compound  symmetry  method  result
Ba2TaTiO6  P4/mmm  MACE-MPA-0 (machine-learned potential)  formation energy per atom -3.15 eV atom⁻¹
As₂KMn₂O₈  #148  r²SCAN  total magnetic moment per atom 0.69 μB per atom